Calculated properties

With DD-RSH-CAM, we obtain for a K-on-Zn substitution in cubic zinc sulfide a nearest-neighbour distance dNN of K (neighbour: S), charge +1 of 2.88 angstrom, an off-center displacement of K (charge state +1) of 1.12 angstrom, a nearest-neighbour distance dNN of K (neighbour: S), charge -1 of 2.67 angstrom and an off-center displacement of K (charge state -1) of 0.32 angstrom.